IrIn2 in I4/mcm, #140 was studied in LDA, where its density of states within about 0.2 eV of the Fermi level equals 0.489 states/eV per atom.
HfNiCuAl in Imm2, #44 was studied in r2SCAN, where its calculated band gap equals 0.00 eV.
HgAlTlSnBr4 in Cm, #8 was studied in HSE06, where its volume equals 34.4 Å³/atom.
Within r2SCAN, BaCaW2S8 in I-4, #82 is found to have a hole mass (harmonic mean over directions) of 1.563 m_e and a highest zone-centre vibration of the computed cell of 482.5 cm⁻¹.
Within r2SCAN, TaRh in P4/mmm, #123 is found to have a density of states within about 0.2 eV of the Fermi level of 0.716 states/eV per atom and a mean Fermi velocity of 6.482 10⁵ m/s.
Within PBEsol, Ba2SeTe in P4/mmm, #123 is found to have a volume of 38.8 Å³/atom.
SrHfPd2 in P4/mmm, #123 was studied in PBEsol, where its volume equals 21.2 Å³/atom.
MnMg3Se4 in P-42m, #111 was studied in r²SCAN+rVV10, where its calculated band gap equals 2.79 eV.
Li6AgAuO2 in P-6m2, #187 was studied in HSE06 (remark: without LO-TO splitting), where its highest zone-center phonon equals 704 cm-1.
Pt5In in C2/m, #12 was studied in LDA, where its density of states within about 0.4 eV of the Fermi level equals 0.922 states/eV per atom.
PdCu4Sb in F-43m, #216 (under 12 GPa) was studied in HSE06, where its volume equals 13.0 Å³/atom.
Ga3AlAs2Sb2 in Pmm2, #25 (biaxially strained by -0.8% in the (100) plane) was studied in MACE-MPA-0+D3(BJ) (machine-learned potential), where its energy relative to the unstrained cell equals 1.218 meV/atom and its mean in-plane stress, positive in tension equals -0.961 GPa.
Within HSE06, NbTa in Cmmm (on the lattice of NbMo) is found to have a density of states within about 0.2 eV of the Fermi level of 1.080 states/eV per atom and a mean Fermi velocity of 6.620 10⁵ m/s.
Within r2SCAN, Sc3In2GaN6 in P3m1, #156 is found to have a hole mass (harmonic mean over directions) of 0.696 m_e.
MgPd5As in P4/mmm was studied in r2SCAN, where its density of states within about 0.2 eV of the Fermi level equals 0.312 states/eV per atom.
HfZr2Ru3Fe3Si3 in Imm2, #44 was studied in PBEsol, where its shear modulus (Hill average) equals 106.1 GPa, its Young's modulus (Hill average) equals 276.1 GPa, its highest zone-centre vibration of the computed cell equals 337.8 cm⁻¹, its energy of mixing from ZrRuFeSi and HfRuFeSi in the F-43m structure equals -0.213 meV/atom, its Poisson's ratio (Hill average) equals 0.301 and its longitudinal speed of sound in a polycrystal equals 6.317 km/s.
manganese(II) carbodiimide in P-6m2, #187 was studied in PBEsol, where its formation energy equals 0.02 eV/atom.
VAg in P4/nmm, #129 was studied in vdW-DF, where its density of states within about 0.2 eV of the Fermi level equals 0.929 states/eV per atom.
Within PET-OMAD-S (machine-learned potential), SrPdH4 in Immm, #71 (shear strain of +3% between the [001] and [100] directions) (remark: without LO-TO splitting) is found to have a highest zone-center phonon of 1920 cm-1.
NbCuCo4 in F-43m, #216 was studied in r2SCAN (remark: without LO-TO splitting), where its highest zone-center phonon equals 393 cm-1.
Within PET-OMat-S (machine-learned potential), Hg2Zn4S5Se in R3m, #160 is found to have a lowest optical phonon at the zone centre (negative if imaginary) of 23.28 cm⁻¹.
SrHfO3 in Cmcm (+2% biaxial strain in the (001) plane, other dimensions held) was studied in PBEsol, where its lowest optical phonon at the zone centre (negative if imaginary) equals -74.39 cm⁻¹, its mean electronic relative permittivity equals 4.470 and its long-wavelength refractive index (mean over directions) equals 2.114.
BeZn2STe2 in P63mc, #186 was studied in PBEsol+D3(BJ), where its lowest optical phonon at the zone centre (negative if imaginary) equals 31.16 cm⁻¹.
Within SOGGA, SnB2TiSe6 in R-3 is found to have a volume of 22.4 Å³/atom.